DFT results

ScAl7N8 (Cm), Ru on Al's site, an ordered alloy, on the 2a site with 4 N neighbours at a mean 1.91 Å, with the pure elements as reservoirs | HSE06 (remark: a hybrid suits this metal reservoir poorly; not checked against measurements) | formation energy at the VBM for charge state -1 9.11 eV | formation energy at the VBM for charge state -2 13.04 eV | formation energy at the VBM for charge state -3 18.36 eV
B-decorated (101̄2)[12̄10] symmetric tilt grain boundary in hcp Ru, interstitial, 1.46 solute atoms per nm² | LAK + Landauer transport (remark: the same calculation in r2SCAN missed its lab check on pure metals' clean boundaries; may not be converged) | ΔγGB (specific resistance change from the clean GB) -0.016 fΩ m² | specific resistance 0.534 fΩ m² | mean reflection coefficient for electrons 48.3 % | area-normalized Landauer conductance 0.9037 ×10¹⁵ S/m²
[MoO(H₂O₂)(O₂)₂(H₂O)] in water, roughly pentagonal bipyramidal, singlet, ligand bound by 4 O and 1 OH, protonated at O and coordinated O; ligand, in any protonation state: peroxide | B3LYP-D4/C-PCM with 12 explicit outer waters | average Mo–O bond distance to the ligand 1.939 Å | mean bond length from Mo to the ligand's OH 2.485 Å | d_avg(Mo=O) 1.681 Å | average Mo–OH₂ bond length 2.099 Å | nHB donated to outer-shell waters 3 | H-bond count with outer waters (solute as acceptor) 5
product complex of the gas-phase reaction Hf(N(CH3)2)3Cp + SiH(NH2)3 → HfH(N(CH3)2)2Cp + Si(NH2)3(N(CH3)2), singlet; second reactant: a molecular model of a hydride on nitride; surface modeled: silicon nitride | PBE0-D3(BJ)//ωB97X-D3(BJ) (remark: not checked against measurements) | H − H(separated reactants) at 298 K -23.9 kJ mol⁻¹
4H-SiC (P63mc) with N on 6.25% of the Si sites (3.0×10²¹ cm⁻³), periodic array of neutral dopants, site beside 4 C (quasi-cubic), at the undoped r2SCAN lattice, site symmetry m, no spin-orbit coupling | r2SCAN (remark: not checked against measurements; another form is close in energy, and other methods may prefer it) | dopant-induced CB edge shift (host-core reference) 0.156 eV | unfolded weight at the conduction band edge Ec 89 % | fraction of the conduction band edge state on nitrogen 1.9 % | spin splitting at the bottom of the conduction band (E_minority − E_majority) 0.029 eV
β-Si3N4 (P63/m), Ir on Si's site, net spin 0 μB at charge +1 and 1 μB at charge 0 | DD-r2SCAN + one-dimensional multiphonon theory with HSE06 coupling (remark: depends on where the coupling is taken; such values missed their lab check badly, and real capture can be far faster) | direct multiphonon-emission cross section for valence-band hole capture at 300 K, q = 0 1.1e-19 cm²
full-Heusler LiRhGa₂, r2SCAN structure | LAK + Boltzmann transport with a constant relaxation time (remark: the same calculation in r2SCAN missed its lab check on Hall coefficients for a constant mean free path) | ordinary low-field Hall coefficient RH at 295 K (negative for electrons) 0.967 ×10⁻¹⁰ m³/C
cyclo[CH(SiI₂)CHCHCHCH] adsorbate on the Si-terminated PtSi(011) facet (axes b < a < c) | RPBE//rev-vdW-DF2 (remark: the same calculation in rev-vdW-DF2 missed its lab check) | energy of formation from HI(g), SiH₄(g), CH₄(g) and H₂(g) 4.62 eV
a free-standing (100) film of 8 cation layers cut from anatase (I41/amd) TiO2, 2×1 cell, with 2 × (O replaced by 2 F) on each face per 72 Å² cell | PBEsol on r2SCAN+rVV10 geometries (remark: not checked against measurements) | surface formation energy (mean of both faces, relative to the crystal and free HF and H2O at 0 K) 0.03 J m⁻² | substitution energy per O replaced with 2 F, relative to the clean slab, with HF as reactant and H₂O as by-product (negative if exothermic) -1.497 eV | absolute electrostatic potential energy difference between the vacuum regions on either side of the slab 0.00 eV
Sc-for-Mo substitution in a freestanding 2H-phase MoSe₂ monolayer | r2SCAN+rVV10 (remark: a lower bound, as the guest's own compounds aren't counted; not checked against measurements) | formation enthalpy of the neutral defect, ΔHf(q = 0), Mo-rich, Sc chemical potential set by hcp Sc -0.24 eV | formation enthalpy of the neutral defect, ΔHf(q = 0), Se-rich, Sc chemical potential set by hcp Sc -2.29 eV
rock salt ZnO with uncompensated vacancies on 6.25% of the O sites, stress-free, Zn48O45 cell | r2SCAN+rVV10 (remark: an electronic state is unsure) | effective coordination of Zn atoms 5.6 | d_mean(Zn), bond length 2.131 Å | effective coordination of O atoms 6.0 | d_mean(O), bond length 2.126 Å
Mo(110) with one threefold-site O atom per two top-layer Mo atoms (2×1 periodicity), surface Mo atom (bonded to 2 O and 10 Mo, and to N of the adsorbate; 0.9 Å below the adsorbate-free surface's top heavy atom) beside intact adsorbed NMe3, coverage 0.89 per nm² | r2SCAN ΔSCF on r2SCAN+rVV10 geometries (remark: its lab check passed, but had no case like this) | BE(Mo 3d5/2) relative to the Fermi edge with single-line experimental calibration 228.40 eV | molybdenum 3d5/2 core-electron binding energy shift (ΔCEBE) from the same level in the substrate 0.51 eV | Mo 3d5/2 initial-state shift vs. the substrate line 0.61 eV | final-state (screening) contribution to the Mo 3d5/2 binding energy shift from the substrate line -0.10 eV